Computed values

crystal	system	theory	remark	result
amorphous 1:4:1 indium-gallium-zinc oxide	Zn atom (bonded to 5 O; to 4 O without the defect; 2.48 Å from the defect) at an O vacancy with one H 2.5 Å away (charge +1; as H on metal; the missing O was bonded to 3 Ga; the metals nearest to the vacant site are Ga at 1.8 Å, Ga at 2.2 Å, Ga at 2.3 Å, Zn at 2.8 Å and Ga at 3.1 Å)	HSE06 on r2SCAN geometries	such values missed their lab check; a learned potential made the glass; the sign means little, as η is near 1	quadrupole coupling C_Q of ⁶⁷Zn 6.7 MHz
amorphous 1:3:2 indium-gallium-zinc oxide	Zn atom (bonded to 4 O at 1.91 to 2.12 Å), sample 6, generated by quenching, no defect introduced	r2SCAN with semicore states	such values missed their lab check; a learned potential made the glass	quadrupole coupling C_Q of ⁶⁷Zn 23.1 MHz
amorphous In-Ga-Zn oxide (In:Ga:Zn = 1:1:2)	Zn atom (bonded to 4 O; 3.59 Å from the defect) at an O vacancy (charge 0; the missing O was bonded to 1 In, 1 Ga and 2 Zn; nearest metals Zn at 1.8 Å, In at 1.9 Å, Zn at 1.9 Å, Ga at 2.5 Å and Zn at 3.4 Å)	LAK on r2SCAN geometries	such values missed their lab check; a learned potential made the glass	quadrupole coupling C_Q of ⁶⁷Zn 19.8 MHz
amorphous InZnO_x (In/Zn = 1/5)	Zn atom (bonded to 4 O; 3.48 Å from the defect) at an O vacancy (charge 0; the missing O was bonded to 4 Zn; nearest metals Zn at 1.6 Å, Zn at 1.7 Å, Zn at 1.8 Å, Zn at 2.5 Å and In at 3.0 Å)	r2SCAN	such values missed their lab check; a learned potential made the glass; it may ionize in a larger cell; the sign means little, as η is near 1	quadrupole coupling C_Q of ⁶⁷Zn -17.0 MHz; field-gradient asymmetry η 0.95
amorphous InZnO_x (In/Zn = 1/2)	Zn atom (bonded to 4 O; 2.69 Å from the defect) at an O vacancy with two H 4.3 Å away (charge 0; as two H on metals; the missing O was bonded to 4 In; the metals nearest to the vacant site are In at 2.2 Å, In at 2.7 Å, In at 2.7 Å, In at 2.9 Å and Zn at 3.0 Å)	LAK on r2SCAN geometries	such values missed their lab check; a learned potential made the glass; includes a lasting rearrangement of the glass	quadrupole coupling C_Q of ⁶⁷Zn -28.9 MHz
amorphous 2:1:3 indium-gallium-zinc oxide	Zn atom (bonded to 4 O; 3.69 Å from the defect) at an O vacancy holding one H (charge +1; as H on metal; the missing O was bonded to 2 In and 2 Zn; nearest metals Zn at 2.0 Å, In at 2.3 Å, In at 2.3 Å, Zn at 3.0 Å and Zn at 3.1 Å)	r2SCAN	such values missed their lab check; a learned potential made the glass	quadrupole coupling C_Q of ⁶⁷Zn 28.8 MHz; field-gradient asymmetry η 0.13
low-density non-crystalline InGaZnO4 (mass density 4.75 g/cm³)	Zn atom (bonded to 3 O; 3.61 Å from the defect) at an O vacancy with one H 4.3 Å away (charge +1; as H on metal; the missing O was bonded to 2 In and 1 Ga; the metals nearest to the vacant site are Ga at 1.9 Å, In at 2.4 Å, In at 2.9 Å, Zn at 3.3 Å and Zn at 4.0 Å)	HSE06 on r2SCAN geometries	such values missed their lab check; a learned potential made the glass	quadrupole coupling C_Q of ⁶⁷Zn 48.9 MHz
amorphous InZnO_x (In/Zn = 1/3)	Zn atom (bonded to 3 O; to 4 O without the defect; 1.34 Å from the defect) at an O vacancy with one H 3.7 Å away (charge -1; as H on metal; the missing O was bonded to 4 Zn; the metals nearest to the vacant site are Zn at 1.3 Å, Zn at 1.7 Å, Zn at 1.7 Å, Zn at 2.8 Å and In at 3.3 Å)	LAK on r2SCAN geometries	such values missed their lab check; a learned potential made the glass; it may ionize in a larger cell; metals trap two of the electrons, and in HSE06 such forms are almost never as stable as charge +1; includes a lasting rearrangement of the glass	quadrupole coupling C_Q of ⁶⁷Zn 31.8 MHz
amorphous GaZnO_x (Ga/Zn = 1/5)	Zn atom (bonded to 4 O; 3.64 Å from the defect) at interstitial H (charge -1; as a hydroxyl; nearest metals Zn at 2.4 Å, Zn at 2.5 Å, Zn at 2.5 Å, Zn at 2.8 Å and Zn at 3.1 Å)	HSE06 on r2SCAN geometries	such values missed their lab check; a learned potential made the glass; it may ionize in a larger cell; metals trap two of the electrons, and in HSE06 such forms are almost never as stable as charge +1; the sign means little, as η is near 1	quadrupole coupling C_Q of ⁶⁷Zn 19.1 MHz
amorphous In-Ga-Zn oxide (In:Ga:Zn = 5:1:6)	Zn atom (bonded to 4 O; 2.44 Å from the defect) at interstitial H (charge +1; as a hydroxyl; nearest metals Zn at 2.4 Å, Zn at 2.4 Å, In at 2.6 Å, Ga at 2.7 Å and In at 2.9 Å)	LAK on r2SCAN geometries	such values missed their lab check; a learned potential made the glass	quadrupole coupling C_Q of ⁶⁷Zn 19.6 MHz
amorphous InZnO_x (In/Zn = 2/1)	Zn atom (bonded to 4 O at 1.91 to 2.06 Å) (the higher in coupling of 2 such), sample 5, generated by quenching, no defect introduced	r2SCAN with semicore states	such values missed their lab check; a learned potential made the glass	quadrupole coupling C_Q of ⁶⁷Zn 42.6 MHz
amorphous GaZnO_x (Ga/Zn = 1/1)	Zn atom (bonded to 4 O at 1.96 to 2.09 Å), sample 4, generated by quenching, no defect introduced	r2SCAN with semicore states	such values missed their lab check; a learned potential made the glass	quadrupole coupling C_Q of ⁶⁷Zn 13.3 MHz
amorphous 2:1:2 indium-gallium-zinc oxide	Zn atom (bonded to 4 O at 1.89 to 2.09 Å), sample 6, generated by quenching, no defect introduced	LAK on r2SCAN geometries	such values missed their lab check; a learned potential made the glass	quadrupole coupling C_Q of ⁶⁷Zn 21.4 MHz
amorphous Ga-Zn oxide (Ga:Zn = 5:1)	Zn atom (bonded to 4 O; 3.48 Å from the defect) at an O vacancy (charge 0; the missing O was bonded to 2 Ga and 1 Zn; nearest metals Ga at 1.3 Å, Zn at 1.8 Å, Ga at 2.4 Å, Ga at 2.9 Å and Zn at 3.5 Å)	LAK on r2SCAN geometries	such values missed their lab check; a learned potential made the glass	quadrupole coupling C_Q of ⁶⁷Zn 16.9 MHz
amorphous GaZnO_x (Ga/Zn = 1/2)	Zn atom (bonded to 4 O at 1.93 to 2.10 Å), sample 3, generated by quenching, no defect introduced	r2SCAN with semicore states	such values missed their lab check; a learned potential made the glass	quadrupole coupling C_Q of ⁶⁷Zn 21.4 MHz
amorphous In-Ga-Zn oxide (In:Ga:Zn = 5:1:3)	Zn atom (bonded to 4 O at 1.93 to 2.04 Å), defect-free, quenched sample 6	r2SCAN with semicore states	such values missed their lab check; a learned potential made the glass	quadrupole coupling C_Q of ⁶⁷Zn 20.6 MHz